Relaxed structures from a DFT study of the aqueous equilibrium [Pb(CH2N5)(H2O)4]⁺ ⇌ [Pb(CH2N5)(OH)(H2O)3] + H⁺; ligand, in any protonation state: 5-aminotetrazolate

They can include metastable forms and fragments. Learned potentials proposed many of the starting structures.

A dissolved species (1 C, 7 H, 5 N, 3 O and 1 Pb atoms, singlet), relaxed in B3LYP-D4 in a continuum of water:
17
pbc="F F F"
Pb 1.014 2.327 -0.63
N -1.371 -2.965 -0.503
C -1.146 -1.652 -0.174
N -1.906 -0.944 0.687
N -1.39 0.286 0.667
N -0.382 0.316 -0.155
N -0.186 -0.885 -0.713
H -1.883 -3.501 0.193
H -0.568 -3.461 -0.882
O 2.36 1.71 1.037
O 1.91 0.246 -2.064
O -0.854 2.942 1.202
H 2.034 0.893 1.447
H 1.279 -0.435 -1.715
H 2.783 -0.02 -1.732
H -0.419 3.092 2.056
H -1.276 2.052 1.279

A dissolved species (1 C, 5 H, 5 N, 2 O and 1 Pb atoms, singlet), relaxed in B3LYP-D4 in a continuum of water:
14
pbc="F F F"
Pb 2.18 -0.102 -0.925
N -0.948 0.245 0.944
C -1.084 -0.652 -0.098
N -0.057 -1.023 -0.885
N -0.588 -1.826 -1.83
N -1.863 -1.927 -1.615
N -2.219 -1.202 -0.531
H -1.764 0.297 1.55
H -0.069 0.12 1.461
O 1.921 -0.317 1.282
O 0.669 1.954 -0.717
H 2.702 0.037 1.737
H -0.027 1.701 -0.066
H 1.146 2.693 -0.306

A dissolved species (1 C, 9 H, 5 N, 4 O and 1 Pb atoms, singlet), relaxed in B3LYP-D4 in a continuum of water:
20
pbc="F F F"
Pb -0.024 -1.801 -0.587
N 0.926 3.543 1.584
C 0.589 2.212 1.565
N 0.692 1.416 0.489
N 0.196 0.244 0.905
N -0.183 0.319 2.146
N 0.047 1.552 2.607
H 1.111 3.926 2.508
H 1.614 3.825 0.89
O -1.1 -2.288 1.923
O -2.049 -0.932 -0.961
O 0.928 0.246 -1.971
O -0.248 -2.46 -3.335
H -0.861 -1.413 2.315
H -0.548 -2.933 2.391
H -2.385 -1.306 -1.79
H 1.841 0.07 -2.248
H 0.998 0.911 -1.238
H -0.701 -3.312 -3.437
H -0.844 -1.82 -3.756

A dissolved species (1 C, 7 H, 5 N, 3 O and 1 Pb atoms, singlet), relaxed in B3LYP-D4 in a continuum of water:
17
pbc="F F F"
Pb 1.098 2.301 -0.467
N -1.211 -3.024 -0.395
C -1.06 -1.689 -0.117
N -1.817 -1.007 0.767
N -1.3 0.223 0.783
N -0.294 0.277 -0.042
N -0.101 -0.906 -0.636
H -0.826 -3.329 -1.286
H -2.137 -3.401 -0.208
O 2.421 1.679 1.214
O 2.084 0.222 -1.832
O -0.783 2.875 1.36
H 2.096 0.855 1.61
H 1.991 0.372 -2.786
H 1.382 -0.438 -1.6
H -0.342 3.009 2.214
H -1.2 1.981 1.422

A dissolved species with 12 outer waters (1 C, 31 H, 5 N, 15 O and 1 Pb atoms, singlet), relaxed in B3LYP-D4 in a continuum of water:
53
pbc="F F F"
Pb 0.113 1.431 0.387
N -1.778 -3.964 -0.296
C -1.62 -2.746 0.335
N -2.523 -2.198 1.164
N -2.043 -0.982 1.436
N -0.91 -0.819 0.812
N -0.6 -1.909 0.103
H -2.4 -4.605 0.193
H -0.901 -4.413 -0.559
O 2.046 0.611 1.249
O 0.457 -0.044 -1.73
O -1.355 1.55 2.63
H 2.121 -0.354 1.082
H 0.385 -0.951 -1.37
H 1.389 0.066 -2.066
H -0.807 1.555 3.461
H -1.817 0.688 2.602
O -2.297 -0.02 -2.449
H -2.484 -0.985 -2.526
H -1.332 0.04 -2.303
O -2.991 3.242 1.084
H -3.245 2.496 0.49
H -2.41 2.805 1.741
O 3.847 1.726 -0.324
H 3.202 1.296 0.322
H 4.73 1.474 -0.015
O 0.2 1.568 4.83
H 1.124 1.46 4.473
H 0.196 2.428 5.276
O -2.918 -2.736 -2.675
H -2.55 -3.275 -1.937
H -2.55 -3.131 -3.48
O -5.25 4.179 2.331
H -4.44 3.813 1.895
H -5.619 3.434 2.828
O 3.01 0.289 -2.464
H 3.388 0.867 -1.75
H 3.232 0.707 -3.328
O 2.637 1.239 3.721
H 2.427 0.957 2.773
H 3.135 0.502 4.105
O -3.678 0.93 -0.279
H -3.166 0.614 -1.066
H -3.371 0.357 0.445
O 2.22 -2.201 0.639
H 1.279 -2.23 0.365
H 2.73 -2.251 -0.203
O 3.7 -2.24 -1.719
H 3.354 -2.872 -2.367
H 3.481 -1.347 -2.086
O 3.606 1.464 -4.895
H 2.82 1.546 -5.458
H 4.229 0.941 -5.425

A dissolved species with 12 outer waters (1 C, 33 H, 5 N, 16 O and 1 Pb atoms, singlet), relaxed in B3LYP-D4 in a continuum of water:
56
pbc="F F F"
Pb 0.828 -1.346 -0.103
N 1.741 4.072 2.001
C 1.644 2.709 1.995
N 1.1 1.985 1.003
N 1.146 0.717 1.447
N 1.692 0.674 2.621
N 2.016 1.91 3.012
H 2.419 4.464 2.65
H 1.728 4.523 1.091
O -0.198 -2.19 2.161
O -1.368 -0.861 -0.318
O 1.211 0.834 -1.571
O 0.017 -2.227 -2.754
H -0.807 -1.478 2.48
H 0.552 -2.184 2.802
H -1.557 -0.731 -1.265
H 2.086 0.699 -2.027
H 1.349 1.497 -0.86
H -0.373 -3.076 -2.427
H -0.746 -1.648 -2.963
O -1.828 -0.136 3.059
H -2.569 -0.432 3.608
H -2.246 0.339 2.299
O -4.361 0.36 -1.566
H -3.919 0.608 -0.72
H -5.009 -0.318 -1.32
O -2.831 0.982 0.722
H -2.232 0.26 0.332
H -2.371 1.811 0.457
O 3.498 0.217 -2.84
H 3.193 -0.638 -3.244
H 3.712 0.793 -3.589
O -2.153 -0.404 -3.14
H -1.725 0.483 -3.17
H -2.997 -0.24 -2.659
O 2.532 -2.156 -3.748
H 1.585 -2.192 -3.459
H 2.511 -2.269 -4.71
O -1.094 -4.5 -1.689
H -1.535 -4.114 -0.887
H -0.419 -5.102 -1.341
O -1.244 3.075 -0.253
H -0.413 2.717 0.135
H -1.19 2.818 -1.198
O 2.007 -1.822 3.781
H 1.815 -1.784 4.73
H 1.96 -0.88 3.465
O -2.307 -3.236 0.406
H -1.743 -3.357 1.189
H -2.04 -2.317 0.102
O -0.846 2.01 -2.867
H -0.57 2.571 -3.607
H -0.016 1.599 -2.511
O 3.285 2.401 5.435
H 4.231 2.278 5.264
H 2.847 2.23 4.559

A dissolved species with 12 outer waters (1 C, 35 H, 5 N, 17 O and 1 Pb atoms, singlet), relaxed in B3LYP-D4 in a continuum of water:
59
pbc="F F F"
Pb 0.517 -0.827 -1.887
N -0.473 4.649 0.312
C 0.26 3.575 -0.154
N -0.265 2.548 -0.838
N 0.765 1.705 -1.012
N 1.839 2.181 -0.463
N 1.564 3.369 0.091
H -1.221 4.937 -0.319
H 0.099 5.443 0.594
O 1.864 -3.297 -1.707
O -0.135 -1.527 0.185
O -1.875 0.515 -1.807
O 2.944 -0.381 -0.734
O -1.575 -2.504 -2.758
H 1.931 -3.365 -0.719
H 2.774 -3.228 -2.033
H -0.333 -0.767 0.764
H -2.16 0.428 -2.745
H -1.565 1.435 -1.65
H 2.891 -0.661 0.21
H 2.893 0.597 -0.661
H -1.108 -3.359 -2.917
H -2.04 -2.604 -1.891
O -4.524 2.642 1.054
H -4.679 3.223 0.294
H -3.713 3.003 1.491
O 1.66 -3.205 0.994
H 0.928 -2.538 0.762
H 2.344 -2.649 1.409
O -2.519 -2.626 -0.176
H -3.135 -1.902 0.029
H -1.617 -2.232 0.027
O 4.47 1.361 2.591
H 4.103 2.256 2.375
H 5.293 1.3 2.082
O -2.186 3.4 2.347
H -1.613 3.917 1.737
H -1.817 2.492 2.29
O -1.191 0.823 1.628
H -2.059 0.494 1.286
H -0.846 1.331 0.873
O 3.481 3.86 2.018
H 2.756 3.787 1.338
H 3.059 4.255 2.796
O -2.545 -0.458 -4.294
H -1.924 -0.256 -5.01
H -2.194 -1.28 -3.873
O 2.849 -0.77 2.026
H 1.958 -0.502 2.302
H 3.428 0.002 2.252
O -3.548 0.126 0.34
H -3.99 0.985 0.535
H -3.059 0.273 -0.504
O 0.645 -5.08 2.727
H 1.118 -5.903 2.536
H 1.032 -4.418 2.103
O 0 -4.733 -3.094
H -0.283 -5.512 -2.591
H 0.727 -4.33 -2.56
